Computed values

| Formula | Space group | Functional | Remark | Magnetic moment per atom [μB/atom] |
|---|---|---|---|---|
| ordered Rb0.5Na0.5AuTe | Pmma | r²SCAN+rVV10 | - | 0.00 |
| S3Sb2Ti5 | R-3m | DFT (PBE) | - | 0.00 |
| ordered Hf0.5Zr0.5V2 | F-43m | DFT (PBEsol) | - | 0.00 |
| CsIr2SnSb | I4mm | DFT (r2SCAN) | - | 0.00 |
| calcium sulfide (CaS) | F-43m | r²SCAN+rVV10 | - | 0.00 |
| Cr4B6O15 | R3 | r²SCAN+U | - | 0.00 |
| K2NaGaAs2 | Ibam | DFT (r2SCAN) | - | 0.00 |
| gadolinium iridium boride (GdIr3B2) | P6/mmm | DFT (r2SCAN) | the magnetic order is undecided | 0.00 |
| O5P2 | P21 | r²SCAN+rVV10 | - | 0.00 |
| scandium zirconium tin boride (Sc3Zr2Sn3B) | P63/mcm | DFT (PBE) | - | 0.00 |
| titanium oxide (TiO2) | I4/mmm | DFT (r2SCAN) | - | 0.00 |
| potassium copper fluoride (KCuF4) | C2/c | r²SCAN+rVV10 | - | 0.00 |
| uranium niobium antimonide (U3NbSb5) | P63/mcm | r²SCAN+rVV10 | - | 0.36 |
| nickel iron fluoride (NiFeF5) | C2/m | DFT (r2SCAN) | - | 0.00 |
| K2Cd3Te4 | C222 | HSEsol | - | 0.00 |
| ZrFeNi4 intermetallic | F-43m | DFT (r2SCAN) | - | 0.70 |